DFT results

According to r²SCAN, GeMg<sub>2</sub>SiSr (space group I4mm, no. 107) has a Re(ε) at 633 nm of 9.1 and an imaginary relative permittivity (2nk) at 633 nm of 18.
At the r²SCAN level, Hf4CuC2 (space group Cmcm) shows a Re(ε) at 633 nm of 0.23 and an imaginary relative permittivity (2nk) at 633 nm of 13.